Calculated properties

formula & symmetry & case & method & remark & result \\
\hline
AlAs & No. 216 & Si_As substitutional defect at a 90° Shockley partial with As core, Burgers vector 1/6⟨112⟩, line along ⟨110⟩, glide plane (111), core structure: glide set, with the double-period reconstruction, one defect per 16.1 Å of line & r2SCAN & not checked against measurements & ε(0/-1) − E$_{VBM}$ in the bulk 0.19 eV \\
Si & No. 227 & Mg interstitial at the perfect 60° dislocation, Burgers vector 1/2⟨110⟩, line along ⟨110⟩, glide plane (111), core structure: glide set, with a 5/7 ring and its core atoms paired along the line, one defect per 15.4 Å of line & r2SCAN & not checked against measurements & +1/0 charge-state transition energy at the dislocation core, referenced to the bulk valence band edge 0.30 eV; ε(+2/+1) − E$_{VBM}$ in the bulk 0.58 eV \\
AlN & P63mc & Be on Al's site at the threading edge (a-type) dislocation, Burgers vector 1/3⟨11-20⟩, line along [0001], glide plane (1-100), core structure: 4 ring, one defect per 10.0 Å of line & r2SCAN & not checked against measurements & 0/-1 charge-state transition energy at the dislocation core, referenced to the bulk valence band edge 1.07 eV; ε(0/-1) − E$_{VBM}$ in the bulk 0.51 eV \\
GaN & P63mc & P on N's site at the threading edge (a-type) dislocation, Burgers vector 1/3⟨11-20⟩, line along [0001], glide plane (1-100), core structure: 8 ring, one defect per 10.4 Å of line & r2SCAN & not checked against measurements & +2/0 charge-state transition energy at the dislocation core, referenced to the bulk valence band edge 0.83 eV; 0/-2 charge-state transition energy at the dislocation core, referenced to the bulk valence band edge 1.98 eV \\
ZnO & No. 186 & As_O at the perfect basal screw dislocation, Burgers vector 1/3⟨11-20⟩, line along ⟨11-20⟩, core structure: shuffle set, in the middle of a six-membered ring, one defect per 12.9 Å of line & HSE06 on r2SCAN geometries & not checked against measurements & ε(0/-1) − E$_{VBM}$ in the bulk 1.98 eV \\
SiC & No. 216 & Nb_Si substitutional defect at a 90° Shockley partial with Si core, Burgers vector 1/6⟨112⟩, line along ⟨110⟩, glide plane (111), core structure: glide set, with the double-period reconstruction, one defect per 12.3 Å of line & r2SCAN & not checked against measurements & +1/0 charge-state transition energy at the dislocation core, referenced to the bulk valence band edge 1.37 eV \\
C & Fd-3m & Si on C's site at the perfect 60° dislocation, Burgers vector 1/2⟨110⟩, line along ⟨110⟩, glide plane (111), core structure: glide set, with a 5/7 ring and its core atoms paired along the line, one defect per 10.1 Å of line & r2SCAN & not checked against measurements & 0/-1 charge-state transition energy at the dislocation core, referenced to the bulk valence band edge 2.95 eV \\
AlSb & No. 216 & V_Sb defect at the 30° Shockley partial with Al core, Burgers vector 1/6⟨112⟩, line along ⟨110⟩, glide plane (111), core structure: glide set, with its core atoms paired along the line, one defect per 17.5 Å of line & r2SCAN & not checked against measurements & ε(+1/-1) − E$_{VBM}$ in the bulk 0.50 eV; ε(-1/-3) − E$_{VBM}$ in the bulk 0.97 eV \\
AlP & No. 216 & copper on the aluminum sublattice at the P-core 30° Shockley partial dislocation, Burgers vector 1/6⟨112⟩, line along ⟨110⟩, glide plane (111), core structure: glide set, with its core atoms paired along the line, one defect per 15.5 Å of line & HSE06 on r2SCAN geometries & not checked against measurements; includes the potential of a charged line, which depends on the cell & -1/-2 charge-state transition energy at the dislocation core, referenced to the bulk valence band edge 1.55 eV \\
InP & No. 216 & In vacancy at the P core of the Lomer dislocation, Burgers vector 1/2⟨110⟩, line along ⟨110⟩, glide plane (001), core structure: 5/7 ring, one defect per 16.7 Å of line & r2SCAN & not checked against measurements; the crystal between the cell's cores is strongly sheared; a neighbour fills the vacancy at the core or in the bulk & ε(+3/+1) − E$_{VBM}$ in the bulk 0.07 eV; ε(+1/-3) − E$_{VBM}$ in the bulk 0.80 eV \\
GaAs & F-43m & Ge on Ga's site at the As core of the 30° Shockley partial, Burgers vector 1/6⟨112⟩, line along ⟨110⟩, glide plane (111), core structure: glide set, with its core atoms paired along the line, one defect per 16.0 Å of line & r2SCAN & not checked against measurements; includes the potential of a charged line, which depends on the cell & +1/-1 charge-state transition energy at the dislocation core, referenced to the bulk valence band edge 0.42 eV \\